Simulation summary

formula	case	method	remark	result
InGaZnO₄ in the amorphous phase	Ga atom (neighbours O at 1.79, 1.84, 1.87 and 1.92 Å; nearest metal Ga at 3.16 Å; 2.33 Å from the defect) at interstitial H (charge +1; as a hydroxyl; nearest metals Ga at 2.3 Å, In at 2.7 Å, In at 2.8 Å, Ga at 2.8 Å and In at 3.0 Å)	r2SCAN meta-GGA	not checked against measurements; a learned potential made the glass; without the cell's charged background, about 0.2 eV higher per unit of positive charge; with the core hole its sign may differ	initial-state Ga 1s core-level binding energy shift relative to the Ga average in the defect-free film 0.25 eV; Ga 1s binding energy shift in the initial-state approximation, relative to the same atom without the defect 0.38 eV
amorphous SiO2 with 4.1 OH per nm²	reaction O-H* + MoCl5 → O-MoCl4* + HCl at a full inhibitor layer of methanesulfonic acid (bound by MeSO3H + OH* → CH3SO3* + H2O; 3.4 per nm²), less one molecule per cell,, 1.45 nm² cell	r2SCAN+rVV10	an unconfirmed saddle; one patch of a glass that a learned potential made; the slab has a lower form	reacting H-Cl distance at the transition state 1.39 Å; reacting Mo-O distance at the transition state 2.09 Å; reacting O-H distance at the transition state 1.53 Å; reacting Mo-Cl distance at the transition state 2.59 Å